First-principles data

With r²SCAN+rVV10 with HSE06 band edges, we obtain for rock-salt NaI(110) on a hexagonal ZnS(10-10) [4H polytype] substrate a valence band step from ZnS to NaI of -0.0206 eV and a conduction band step from ZnS to NaI of 1.01 eV.

With r²SCAN+rVV10, we obtain for tetragonal CaHCl(001) on a cubic Si(100) substrate, lattice match 2 a minimum interfacial distance of 2.42 angstrom and an interface dipole potential of -0.471 eV.

With r²SCAN+rVV10 with HSE06 band edges, we obtain for monoclinic Ga2Se3(010) on a cubic ZnSe(110) substrate a valence band step from ZnSe to Ga2Se3 of -0.0774 eV and a conduction band step from ZnSe to Ga2Se3 of -0.363 eV.

As measured, Pt on Ge has a Schottky barrier for electrons of 0.58 eV (n-type, I-V). Calculations on a Pt/Ge(111) Schottky contact with r²SCAN with HSE06 band edges yield an electron barrier height of 0.660 eV and a hole barrier height of -0.00735 eV.

With HSE06 + SOC, we obtain for the junction between InP0.4375As0.5625 and In0.9375Ga0.0625As0.4375P0.5625 grown on InP(001) a conduction band step from InP0.4375As0.5625 to In0.9375Ga0.0625As0.4375P0.5625 of 0.0653 eV, a valence band step from In0.9375Ga0.0625As0.4375P0.5625 to InP0.4375As0.5625 of 0.0891 eV, a calculated Eg(InAs0.5625P0.4375) of 0.767 eV and a calculated Eg(In0.9375Ga0.0625As0.4375P0.5625) of 0.921 eV.

With r²SCAN+rVV10 with HSE06 band edges, we obtain for Fm-3m Au(100) on P4/nmm LaSF(001), fit 2 (remark: this method failed a lab check: a barrier's change between two metals on one substrate) an electron barrier height of 0.0555 eV and a hole barrier height of 2.30 eV.

With r²SCAN+rVV10, we obtain for Fm-3m PbS(100) on P-4m2 InGaAs2(100) [zincblende (110)], fit 4 a work of separation of 0.397 J/m², a minimum interfacial distance of 2.65 angstrom and an interface dipole potential of -0.590 eV.

With r²SCAN+rVV10, we obtain for orthorhombic SrSn(001) on a scheelite CaWO4(101) substrate (remark: this method failed a lab check: work of separation) a work of separation of 1.10 J/m².